First-principles data

DFT-r2SCAN run on Hf3Se4 (P63/m, no. 176) finished: average QTAIM atomic volume of Hf = 14.3 Å3, average QTAIM atomic volume of Se = 29.0 Å3
r2SCAN+rVV10 run on Ce2Rb2Te5 (Cmce, no. 64) finished: average QTAIM atomic volume of Rb = 29.6 Å3, average QTAIM atomic volume of Ce = 21.1 Å3, average QTAIM atomic volume of Te = 44.3 Å3
DFT-r2SCAN run on InNb4Ti (Cmmm, no. 65) finished: average QTAIM atomic volume of Ti = 12.5 Å3, average QTAIM atomic volume of Nb = 18.5 Å3, average QTAIM atomic volume of In = 22.8 Å3
r2SCAN+rVV10 run on Ba2Ni2Rh (R-3m) finished: average QTAIM atomic volume of Ba = 41.4 Å3, average QTAIM atomic volume of Ni = 15.5 Å3, average QTAIM atomic volume of Rh = 22.8 Å3
DFT-r2SCAN run on CaNi4Sn (F-43m) finished: average QTAIM atomic volume of Ca = 11.3 Å3, average QTAIM atomic volume of Ni = 13.5 Å3, average QTAIM atomic volume of Sn = 19.6 Å3
r2SCAN+U run on Ta2CuO6 (Pmmm, no. 47) finished: average QTAIM atomic volume of Cu = 9.4 Å3, average QTAIM atomic volume of Ta = 9.0 Å3, average QTAIM atomic volume of O = 13.0 Å3
DFT-r2SCAN run on SnPdSr4 (C2/c, no. 15) finished: average QTAIM atomic volume of Sr = 27.7 Å3, average QTAIM atomic volume of Pd = 50.3 Å3, average QTAIM atomic volume of Sn = 68.4 Å3
DFT-r2SCAN run on RuWV14 (Cmmm, no. 65) finished: average QTAIM atomic volume of V = 12.5 Å3, average QTAIM atomic volume of W = 19.8 Å3, average QTAIM atomic volume of Ru = 19.8 Å3
DFT-r2SCAN run on Ho2SiO4Se (Pbcm) finished: average QTAIM atomic volume of Ho = 13.4 Å3, average QTAIM atomic volume of Si = 2.7 Å3, average QTAIM atomic volume of O = 12.8 Å3, average QTAIM atomic volume of Se = 29.4 Å3
r2SCAN+rVV10 run on SnGe3Se4 (Pmn21, no. 31) finished: average QTAIM atomic volume of Sn = 30.9 Å3, average QTAIM atomic volume of Ge = 25.6 Å3, average QTAIM atomic volume of Se = 33.1 Å3
DFT-r2SCAN run on Fr2CdH4 (Pnma) finished: average QTAIM atomic volume of Fr = 44.9 Å3, average QTAIM atomic volume of Cd = 24.6 Å3, average QTAIM atomic volume of H = 14.9 Å3
DFT-r2SCAN run on GaNi4La (Cmmm, no. 65) finished: average QTAIM atomic volume of La = 19.6 Å3, average QTAIM atomic volume of Ni = 13.4 Å3, average QTAIM atomic volume of Ga = 14.2 Å3
DFT-r2SCAN run on Co2La2Cl (P-6m2, no. 187) finished: average QTAIM atomic volume of La = 25.0 Å3, average QTAIM atomic volume of Co = 19.0 Å3, average QTAIM atomic volume of Cl = 30.8 Å3
DFT-r2SCAN run on Ta2NbRh3 (Pmma) finished: average QTAIM atomic volume of Ta = 13.9 Å3, average QTAIM atomic volume of Nb = 13.5 Å3, average QTAIM atomic volume of Rh = 17.5 Å3
DFT-r2SCAN run on ThGeO4 (I41/amd) finished: average QTAIM atomic volume of Th = 16.9 Å3, average QTAIM atomic volume of Ge = 8.1 Å3, average QTAIM atomic volume of O = 15.3 Å3
r2SCAN+rVV10 run on C16H15ClN2O6 (P-1, no. 2) finished: average QTAIM atomic volume of C = 9.2 Å3, average QTAIM atomic volume of H = 5.4 Å3, average QTAIM atomic volume of O = 15.7 Å3, average QTAIM atomic volume of N = 10.8 Å3, average QTAIM atomic volume of Cl = 31.4 Å3
DFT-r2SCAN run on Nb2AcRbO7 (P4/mmm, no. 123) finished: average QTAIM atomic volume of Rb = 28.1 Å3, average QTAIM atomic volume of Ac = 19.4 Å3, average QTAIM atomic volume of Nb = 9.4 Å3, average QTAIM atomic volume of O = 15.1 Å3
r2SCAN+U run on Li3MnSiO4(CO3) (P21/m) finished: average QTAIM atomic volume of Li = 3.3 Å3, average QTAIM atomic volume of Mn = 8.2 Å3, average QTAIM atomic volume of Si = 2.8 Å3, average QTAIM atomic volume of C = 3.4 Å3, average QTAIM atomic volume of O = 15.1 Å3
r2SCAN+rVV10 run on NpAc2K2S6 (C2/m, no. 12) finished: average QTAIM atomic volume of K = 22.5 Å3, average QTAIM atomic volume of Ac = 25.3 Å3, average QTAIM atomic volume of Np = 19.5 Å3, average QTAIM atomic volume of S = 37.0 Å3
DFT-r2SCAN run on Sr3EuRhO6 (R-3c) finished: average QTAIM atomic volume of Sr = 16.3 Å3, average QTAIM atomic volume of Eu = 15.9 Å3, average QTAIM atomic volume of Rh = 11.4 Å3, average QTAIM atomic volume of O = 13.8 Å3
DFT-r2SCAN run on Zn5Au4Hf (P4/mmm, no. 123) finished: average QTAIM atomic volume of Hf = 16.9 Å3, average QTAIM atomic volume of Au = 20.0 Å3, average QTAIM atomic volume of Zn = 12.6 Å3
DFT-r2SCAN run on Sn8InBa3 (P3m1, no. 156) finished: average QTAIM atomic volume of Ba = 29.3 Å3, average QTAIM atomic volume of In = 33.1 Å3, average QTAIM atomic volume of Sn = 32.7 Å3
DFT-r2SCAN run on ZnAu2Cu (I-4m2, no. 119) finished: average QTAIM atomic volume of Cu = 11.7 Å3, average QTAIM atomic volume of Au = 18.8 Å3, average QTAIM atomic volume of Zn = 11.4 Å3
DFT-r2SCAN run on Ca3Pt4As4 (Pmmm) finished: average QTAIM atomic volume of Ca = 13.4 Å3, average QTAIM atomic volume of Pt = 23.9 Å3, average QTAIM atomic volume of As = 21.1 Å3
DFT-r2SCAN run on Ta4CSe5 (C2/m) finished: average QTAIM atomic volume of Ta = 13.2 Å3, average QTAIM atomic volume of C = 11.8 Å3, average QTAIM atomic volume of Se = 25.9 Å3
r2SCAN+rVV10 run on In3AsP2 (Cc) finished: average QTAIM atomic volume of In = 22.0 Å3, average QTAIM atomic volume of As = 32.2 Å3, average QTAIM atomic volume of P = 29.8 Å3
DFT-r2SCAN run on CaZnS2O8 (C2/m, no. 12) finished: average QTAIM atomic volume of Ca = 12.4 Å3, average QTAIM atomic volume of Zn = 8.7 Å3, average QTAIM atomic volume of S = 3.5 Å3, average QTAIM atomic volume of O = 14.9 Å3
r2SCAN+rVV10 run on Ba10N5AtBr4 (R-3m, no. 166) finished: average QTAIM atomic volume of Ba = 27.8 Å3, average QTAIM atomic volume of N = 21.9 Å3, average QTAIM atomic volume of At = 48.0 Å3, average QTAIM atomic volume of Br = 38.4 Å3
DFT-r2SCAN run on AcY2S4 (Cmcm, no. 63) finished: average QTAIM atomic volume of Y = 14.9 Å3, average QTAIM atomic volume of Ac = 24.6 Å3, average QTAIM atomic volume of S = 29.8 Å3
DFT-r2SCAN run on La4Si2O7S3 (I41/amd, no. 141) finished: average QTAIM atomic volume of La = 18.9 Å3, average QTAIM atomic volume of Si = 2.8 Å3, average QTAIM atomic volume of O = 14.2 Å3, average QTAIM atomic volume of S = 28.7 Å3
DFT-r2SCAN run on Os3RhK2O12 (R-3m, no. 166) finished: average QTAIM atomic volume of K = 23.4 Å3, average QTAIM atomic volume of Rh = 11.2 Å3, average QTAIM atomic volume of Os = 9.7 Å3, average QTAIM atomic volume of O = 13.9 Å3
DFT-r2SCAN run on SnAu5Ag6 (Immm, no. 71) finished: average QTAIM atomic volume of Ag = 16.3 Å3, average QTAIM atomic volume of Au = 19.6 Å3, average QTAIM atomic volume of Sn = 18.6 Å3